Formula  Space group  Case  Method  Remark  Result
ruthenium(IV) oxide  #136  P interstitial migration, in the (001) plane, along the fastest axis  RPBE + harmonic transition-state theory on rescaled r²SCAN geometries and vibrations  not checked against measurements; run without spin, though r2SCAN would give the crystal moments; one saddle of the network is mostly a move of host atoms, with an assumed prefactor; a lower path may have been missed; most of the impurity would be trapped at vacancies, so a measured diffusivity would be lower  log₁₀ D (D in m²/s) at 100 °C -30.5; log₁₀ D (D in m²/s) at 400 °C -19.9; log₁₀ D (D in m²/s) at 800 °C -15.1; activation energy for diffusion from the Arrhenius slope at 400 °C 1.75 eV; log10 of the diffusion pre-exponential factor D0 (m²/s) at 400 °C -6.8
atomic Si adsorbed on Si-terminated Mo3Si(110) precovered with 17.7 Si per nm²  -  slab area 1.35 × 10⁻¹⁴ cm² per cell  r²SCAN+rVV10//rev-vdW-DF2  the same calculation in rev-vdW-DF2 missed its lab check on clean surfaces; the surface itself rearranges; the search may have missed a lower arrangement of the layer  formation energy ΔEf with respect to gaseous SiH4 and H2 -0.05 eV; weakening of adsorption relative to the clean surface (positive if weaker) 0.46 eV
bare p(2×2)-reconstructed Si0.5Ge0.5(100) with buckled dimers  -  etch step CHF3(g) → CHF2 (on 1 Ge) + F (on 1 Si) (CHF3 breaking its C-F bond), simulation box with 1.22 nm² in-plane area  r²SCAN+rVV10  its k-points omit Γ, so the gap may be too wide; one random arrangement of the alloy  calculated HOMO–LUMO gap of the thin slab before the step, including surface states 0.57 eV; calculated transition-state bandgap of the thin slab with surface states 0.62 eV; calculated thin-slab energy gap with the products still on the surface, taking surface states into account 0.52 eV
corundum (aluminum oxide)  -  N_i, total magnetization (μB): 2 for q = +1, 1 for q = 0  HISS  the same atoms are lower as another defect; such values missed their lab check  Eem for electron capture at q = +1 (vertical, if radiative) 4.10 eV; E_opt (vertical), electron photoionization to the conduction band from charge 0 8.17 eV; vertical photoluminescence energy for hole capture at charge 0 1.28 eV; vertical optical ionization energy, hole to the valence band, initial charge state +1 5.35 eV
interstitial H near the interface of amorphous Y2O3 on amorphous SiO2  -  3.8 Å into the amorphous Y2O3 from interface 1, bonded to 1 O at charge +2, bonded to 3 Y at charge -1, Fermi level at the VBM of amorphous Y2O3, against H2 molecules  HSE06  one site in one model; its depth differs with its charge; not checked against measurements  formation energy (q = -1) 2.97 eV
an O vacancy with added Cl near the interface of amorphous SiO2 on amorphous InGaZnO4  -  5.6 Å into the amorphous SiO2 from interface 1  HSE06  one site in one model  total spin magnetic moment (q = +1) 0.00 μB; shortest bond length of the Cl atom, to Si, charge state +1 2.005 Å; Q(Cl) from IAO analysis, charge state +1 -0.26 e
Al0.25Ga0.75N(0001) with an overlayer of Al2O3  -  Ga atom (bonded to 3 N at 1.97 to 2.02 Å; 1.9 Å from the defect's centre; 3.4 Å into the Al0.25Ga0.75N from the interface at the Ga face (0001) of Al0.25Ga0.75N) at an N vacancy (charge 0; spin moment 1 μB; 4.0 Å into the Al0.25Ga0.75N from the interface at the Ga face (0001) of Al0.25Ga0.75N) in a stack  r²SCAN ΔSCF on HSE06 geometries  atoms' shifts narrowly missed their lab check; one small model of the interface; the glass has partly ordered; the mean of any spin-split line  shift in the gallium 2p core-electron binding energy from its mean inside the pristine Al0.25Ga0.75N -0.30 eV
hydroxylated hexagonal La2O3(0001), with 10.0 OH per nm²  -  band of the antisymmetric La-O stretch of OH bonded to three La (mixed with the bend of OH bonded to three La; 4 modes per cell), 1.2 nm² cell  rev-vdW-DF2  not checked against measurements; one of several forms of this termination; less sure, as it couples to atoms that were held  IIR per cell (E ⊥ surface) 13 km/mol